DFT results

According to PBEsol on r2SCAN geometries, an In(Zr) center in zirconium monocarbide [No. 225] (chemical-potential range limited by precipitation of the pure elements or by vacancies forming spontaneously, without other compounds as competing phases) (remark: not checked against measurements) has a solution energy (Zr-rich, In from bulk In) of 5.19 eV and a solution energy (C-rich, In from bulk In) of 4.22 eV. According to HSE06 on r2SCAN geometries, interstitially incorporated Ir in amorphous Al2SiO5 (q = 0, average of the lowest-energy sites of the cells) (remark: not checked against measurements; a learned potential made the glass) has a solution energy (against a free Ir atom) of -2.55 eV.